4H-SiC, H interstitial adjacent to the C vacancy, 4H polytype, charge -1, C1 symmetry, atom: the defect's H, with 2 Si as neighbours; r2SCAN meta-GGA; largest principal self-force constant with all other atoms frozen 10.1 eV/Å²; on-site force constant along the intermediate principal axis (all other atoms fixed) 3.81 eV/Å²; on-site IFC (softest axis, other atoms fixed) 2.60 eV/Å²; harmonic zero-point energy difference (H minus D) 63 meV
rutile TiO2 supercell (12 formula units) containing 1 oxygen vacancy and 2 Sc substituting for Ti, lowest arrangement found, stress-free, space group Pm, the ideal rutile cell's axes a ≤ b; DFT (PBEsol) (remark: the same calculation in PBEsol on the r2SCAN+rVV10 structure missed its lab check; the rutile cell can't hold a distortion that may lower it); electronic dielectric constant along a 6.16; b-axis optical permittivity 6.16; optical permittivity ε_∞ along c 6.94
non-crystalline SiO2 with 4.1 surface OH groups per square nanometer, reaction O-H* + HfI4 → O-HfI3* + HI at a full inhibitor layer of (dimethylamino)trimethylsilane (bound by SiMe3(NMe2) + H* → SiC3H9* + C2H7N; 2.8 per nm²), 1.45 nm² cell; rev-vdW-DF2//r2SCAN+rVV10 (remark: not checked against measurements; an unconfirmed saddle; one patch of a glass that a learned potential made; the slab has a lower form); transition-state energy referenced to the reactants at infinite separation 1.82 eV; reaction barrier from the adsorbed state 2.19 eV; TS energy on the inhibited surface relative to that on the uninhibited surface, each at its best site 2.40 eV
atomic Br adsorbed on Mo/Si-terminated tetragonal MoSi2(110); detailed balance with unit sticking on optB88-vdW//rev-vdW-DF2 (remark: the same calculation in rev-vdW-DF2 missed its lab check on binding energies); log10 of the desorption rate constant in s⁻¹ at 200 °C -21.0; log10 of the desorption rate constant in s⁻¹ at 300 °C -14.9; log10 of the desorption rate constant in s⁻¹ at 400 °C -10.7
In2O3 (amorphous), O atom (of a hydroxyl; neighbours In at 2.14 Å (which has 6 O), In at 2.17 Å (6 O), In at 2.20 Å (5 O); H at 1.044 Å; 1.04 Å from the defect) at interstitial H (charge +1; as a hydroxyl; nearest metals In at 2.5 Å, In at 2.6 Å, In at 2.7 Å, In at 2.7 Å and In at 2.7 Å), 1 eV broadening, energy scale calibrated to ZnO's measured peak; r2SCAN with a full core hole (remark: such values missed their lab check; a learned potential made the glass); leading-edge position of the O K-edge XAS at σ_abs = 0.25 Mb 532.98 eV; centroid energy of the O K-edge absorption spectrum between 528 and 548 eV 539.83 eV; O K-edge XAS peak position (1st of 2 peaks) 534.3 eV; E_peak (O K-edge XAS, 2nd of 2 peaks) 540.8 eV
elementary step RuHCl3* + H* → RuCl3* + H2* on Ru(0001); RPBE//rev-vdW-DF2 (remark: only an estimate, as no saddle converged; further bonds break past the saddle); transition-state energy relative to the separately adsorbed reactants 1.06 eV
amorphous Ta2O5 with 4.7 OH per nm², reaction Ru(PhEt)(Et-chd) → RuC8H12* + C8H10* (Ru(PhEt)(Et-chd) = (1-ethyl-1,4-cyclohexadiene)(ethylbenzene)ruthenium), 1.27 nm² cell, gas at 10 Pa; transition-state theory on optB88-vdW//r2SCAN+rVV10 (remark: r2SCAN+rVV10 missed its lab check on sticking probabilities; a lower path may exist; crowded by its periodic images; one patch of a glass that a learned potential made; the saddle may be that of another motion; the slab has a lower form; with estimated vibrations); common logarithm of the forward reaction rate coefficient (per second, from the adsorbed state) at 250 °C -4.8
substrate-free 1L 2H-MoTe2 with one C adatom; HSE06 hybrid DFT; lowest-energy charge state for a mid-gap Fermi level 0.00 e; upper limit of the stable charge-state range 1 e; minimum stable charge state 0.00 e
the gas-phase dissociative ionization e⁻ + Zr(OiPr) → Zr + OiPr⁺ (rearranged) + 2 e⁻; ωB97M-V//ωB97X-D3(BJ) (remark: not checked against measurements; an atom's spin-orbit lowering may be too small); 0 K thermochemical threshold energy 10.40 eV
Cl at the Σ11 [1-10] symmetric tilt grain boundary with (113) boundary plane in fcc Cu, 1.18 solute atoms per nm²; DFT (PBEsol) (remark: the same calculation in r2SCAN missed its lab check); segregation energy at the most favorable segregation site, referenced to the lowest-energy bulk Cu site (negative means segregation is favorable) -0.46 eV
transition state 2 of the aqueous-phase In(OH)F(H2O)-OIn(OH)2(H2O) + H3PO4 reaction (In–O scission, cluster model of In2O3), 3 further explicit waters, etchant at 1 mol/L, a path on which the metal first binds the new group; at this point: In-O breaks; B3LYP-D4/C-PCM; distance between the central In and the leaving O 2.870 Å; magnitude of the imaginary wavenumber 100 cm^-1
anatase (TiO2), H interstitial adjacent to an Al atom occupying a Ti lattice site, charge 0; r2SCAN meta-GGA (remark: such values missed their lab check, which had only other elements); Ti 2p XPS binding energy shift from the pristine host (initial-state approximation, one atom 2.7 Å away from the defect center) 0.03 eV; Ti 2p XPS binding energy shift from the pristine host (initial-state approximation, one atom 3.1 Å away from the defect center) -0.09 eV; Ti 2p XPS binding energy shift from the pristine host (initial-state approximation, one atom 3.6 Å away from the defect center) 0.00 eV